Simulation summary

When Y2TiVO6 (space group P21/c) is calculated with DFT-HSE06, the calculated band gap is 1.72 eV.
We ran DFT-HSE06 on tetragonal cesium silver telluride (CsAg5Te3) (space group P42/mnm) and found that its calculated band gap is 0.52 eV.
When CaPb(CO3)2 (space group R-3) is calculated with DFT-HSE06, the calculated band gap is 5.62 eV.
We ran DFT-HSE06 on Na4Y3ScS8 (space group R-3m) and found that its calculated band gap is 3.05 eV.